First-principles data

crystal; space group; system; functional; remark; result
Ge; Fd-3m; C on Ge's site at the perfect screw dislocation, Burgers vector 1/2⟨110⟩, line along ⟨110⟩, core structure: glide set, reconstructed with a double period, one defect per 16.1 Å of line; HSE06 on r2SCAN geometries; "not checked against measurements; an electronic state is unsure"; "stable q (core site, E_F 48% of the way from VBM to CBM) 0.00 e; most stable charge state in the bulk with the Fermi level 48% of the way up the gap 0.00 e"
monoclinic ordered Ga0.125Al0.875N; Cm; B_Al, ordered alloy, Wyckoff position 4b, coordinated by 4 N at an average distance of 1.89 Å; r2SCAN with HSE06 band edges + a polaron self-interaction correction; -; "ZPL energy for electron capture by the +1 charge state 4.40 eV; Franck–Condon shift for electron capture at charge +1 1.26 eV; average vibrational quantum for electron capture by a centre of charge +1 61 meV; lower bound on the Huang–Rhys factor S for electron capture in charge state +1 20.8; classical CC-diagram barrier to nonradiative electron trapping by a defect of charge +1 1.96 eV; luminescence band width at 300 K for capture of an electron by the defect with charge +1 0.72 eV"
(0001) face of 4H-SiC with one hydrogen atom bonded to every surface silicon atom; -; etch step (*C)3Si• + CH2F2(g) → (*C)3SiF + CH2F(g) (the dangling bond taking F from CH2F2), periodic slab with a lateral area of 0.98 nm²; HSE06-D3(BJ)//r2SCAN+rVV10; "this method missed its lab check on barriers; on the hexagonally stacked one of this polytype's two terraces; semilocal DFT tends to lower or remove radicals' barriers"; "activation energy from the adsorbed state 0.99 eV; E_TS (relative to separated reactants) 0.84 eV; reverse barrier from the adsorbed products 2.36 eV; effective activation energy E_a,eff (largest rise from any state to any subsequent state, desorption included) 0.99 eV"
the aqueous reaction H3PO4 + Al(OH)2(NH2)(H2O) → NH3 + P(O)(OH)2(OAl(OH)2(H2O)); -; undissociated molecules at 1 mol/L in pure water, no explicit solvent; DLPNO-CCSD(T)/CBS//B3LYP-D4 plus ωB97M-V/SMD solvation; checked against only a few measurements; change in Gibbs energy on reaction at 25 °C -13.6 kJ mol⁻¹
amorphous In-Ga-Zn oxide (In:Ga:Zn = 1:4:1); -; Ga atom (bonded to 5 O at 1.82 to 2.14 Å), defect-free, quenched sample 5; HSE06 on r2SCAN geometries; "such values missed their lab check; a learned potential made the glass"; ⁷¹Ga QCC (C_Q) -14.2 MHz
aqueous conversion of [Mg(C4H5O6)(H2O)5]⁺ (octahedral, singlet, ligand bound by 1 carboxyl O, protonated at alcohol O ×2 and carboxyl O) to [Mg(C4H5O6)(H2O)4]⁺ (octahedral, singlet, ligand bound by 1 alcohol OH and 1 carboxyl O, protonated at alcohol O, carboxyl O and coordinated alcohol O); -; "balanced by liquid water; ligand, in any protonation state: L-tartrate"; r2SCAN-D4/SMD//B3LYP-D4 with no outer waters; not checked against measurements; ΔG⦵ at 25 °C 0.5 kJ mol⁻¹
otherwise bare Si(001)-2×1 with a single-atomic-layer Ge termination; -; "reaction SiHCl2* → SiHCl* + Cl* (decomposition of an adsorbed fragment; the group's Cl moves to a surface Ge atom that is three or more bonds from its site, and its Si atom bonds to a surface Ge atom that is two bonds from its site) at the two atoms of one dimer (Ge-SiHCl2 and Ge-H), 2.36 nm² slab cell"; transition-state theory on RPBE//r2SCAN+rVV10; "r2SCAN+rVV10 missed its lab check on barriers; the reference surface relaxed to a lower form"; "log10(k/s⁻¹) at 400 °C 5.8; log10(k/s⁻¹) at 600 °C 7.3; log10(k/s⁻¹) at 800 °C 8.3; log10(k/s⁻¹) at 1000 °C 8.9"
α-cristobalite SiO2(101) with 4.9 single silanols per nm²; -; "O atom (in C3H9O5Si; bonded to O and C) of the adsorbed product of the step O-SiMe(OMe)2* + O3 → O-Si(OMe)2(OOOMe)* (earlier: SiMe(OMe)3 binds at O-H and loses OMe as MeOH), coverage 0.61 per nm²"; PBEsol ΔSCF on r2SCAN+rVV10 geometries; "its lab check passed, but had no case like this; the product may have lower forms; less sure, as electrons probably drifted into a level that the hole pulls down"; "O 1s BE (vs. E_vac of the adsorbate-free surface, one-point calibration to experiment) 540.06 eV; O 1s binding energy shift relative to the substrate peak 2.12 eV"
Si4O5N2 glass; -; reaction Si-N + HCl → Si-Cl + H-N of one molecule with one Si-N bond, with the molecule beside the bond before reaction, for one typical 1.73 Å Si–N bond, attacked Si bonded to 2 O and 2 N, leaving N to 3 Si at 107° and 129° to the bond; r2SCAN+rVV10; a learned potential made the glass; "Si–N distance (attacked atom to leaving atom) 1.73 angstrom; Si(attacked)–Cl(molecule) distance 4.83 angstrom; distance d(Cl–H) between the molecule's Cl and the H being transferred 1.30 angstrom; distance of the transferred hydrogen atom from the leaving nitrogen atom 5.67 angstrom"
hexagonal La2O3; P-3m1; In_La; r2SCAN with HSE06 band edges; -; "zero-phonon line (ZPL) for hole capture at q = -2 3.52 eV; lattice reorganization energy λ (h⁺ capture, initial q = -2) 1.26 eV; mean phonon energy ħω for hole capture at q = -2 42 meV; lower bound to the Huang-Rhys S factor for hole capture at a centre in charge state -2 30.3; classical hole capture barrier (q = -2) 1.01 eV; spectral width of the emission at T = 300 K (h⁺ capture, initial q = -2) 0.66 eV"
an extra O atom in amorphous W2C; -; mean over cells, no tunneling; PBEsol + harmonic transition-state theory on rescaled r2SCAN geometries and vibrations; "not checked against measurements; an unconverged hop may be higher; a most stable site has a host atom moved to another place, and a lower one may have been missed; for H in metallic glasses such barriers are mostly above the measured ones; a learned potential made the glass; may be off by several orders of magnitude"; "log10 of the diffusion coefficient in m²/s at 25 °C -53.5; log10 of the diffusion coefficient in m²/s at 100 °C -44.1; log10 of the diffusion coefficient in m²/s at 400 °C -27.4"
amorphous indium zinc oxide with an atomic In:Zn ratio of 5:1; -; "O atom (bonded to 4 In; 2.64 Å from the defect) at interstitial H (charge -1; as H on metal; nearest metals In at 1.8 Å, In at 2.3 Å, In at 2.5 Å, In at 3.1 Å and In at 3.1 Å)"; r2SCAN; "not checked against measurements; a learned potential made the glass; usually not the lowest form at this charge; includes a lasting rearrangement of the glass; without the cell's charged background, about 0.2 eV higher per unit of positive charge; with the core hole its sign may differ"; "O 1s XPS binding energy shift (initial-state approximation) referenced to the mean of all O sites in the defect-free film 0.16 eV; change in the atom's initial-state O 1s binding energy on introducing the defect -0.19 eV"
diffusion of the pair of substitutional Sb and a vacancy on Si sites in bulk C11b MoSi2; -; -; r2SCAN; not checked against measurements; diffusion barrier 0.97 eV
tetragonal IrO2; P42/mnm; Au_Ir, element-rich limits at μ_i = μ_i(pure element) or where a vacancy formation energy reaches zero, other compounds neglected; PBEsol on r2SCAN geometries; not checked against measurements; "defect formation energy of dissolved Au, Ir-rich chemical potentials, bulk Au reference 3.32 eV; defect formation energy of dissolved Au, O-rich chemical potentials, bulk Au reference 0.66 eV"
decomposition of surface-bound CH3CHOH to surface-bound CH3CHO and hydrogen adatom on Ni(111); -; -; harmonic transition-state theory on RPBE//rev-vdW-DF2; -; "log10 of the rate constant of the forward reaction in s⁻¹ at 200 °C 7.2; log10 of the rate constant of the forward reaction in s⁻¹ at 300 °C 8.2; log10 of the rate constant of the forward reaction in s⁻¹ at 400 °C 9.0; log10 k_b (s⁻¹ per site, unit coverages) at 300 °C 4.7"
amorphous gallium zinc oxide with an atomic Ga:Zn ratio of 2:1; -; "O atom (bonded to 2 Ga and 1 Zn; 3.56 Å from the defect) at interstitial H (charge -1; as a hydroxyl; nearest metals Ga at 2.4 Å, Zn at 2.5 Å, Zn at 3.1 Å, Ga at 3.1 Å and Zn at 3.2 Å)"; r2SCAN; "such values missed their lab check; a learned potential made the glass; it may ionize in a larger cell; metals trap two of the electrons"; "¹⁷O NMR quadrupolar coupling parameter C_Q 5.22 MHz; EFG asymmetry parameter η 0.67"